Calculated properties

Calculations on Ba2LaNbO6 (Fm-3m) with PBEsol yield a density of 6.211 g/cm³, a mean distance to the nearest neighbour of 2.235 Å, a lattice constant a of 8.637 Å and a mean distance from the La site to its 6 nearest neighbours of 2.333 Å. When Ba2LaNbO6 (Fm-3m) is measured, a = 8.592 Å (cubic).

Calculations on Mg2ZnAl (P2_1/m) (ordered, space group P21/m, 100% unlike pairs) with r2SCAN yield a density of 3.151 g/cm³ and a mean distance to the nearest neighbour of 2.709 Å.

With r2SCAN+D3(BJ), we obtain for C4H10Br2AuN10 (P-1) a density of 2.975 g/cm³, a mean distance to the nearest neighbour of 1.297 Å, a lattice constant a of 5.261 Å, a lattice constant b of 6.777 Å, a lattice constant c of 9.148 Å and a mean distance from the Au site to its 2 nearest neighbours of 2.059 Å.

With r2SCAN, we obtain for RbHgNO3Cl2 (P6_3/mmc) a density of 4.230 g/cm³, a mean distance to the nearest neighbour of 1.925 Å, a lattice constant a of 5.749 Å, a lattice constant c of 11.49 Å and a mean distance from the Rb site to its 12 nearest neighbours of 3.448 Å.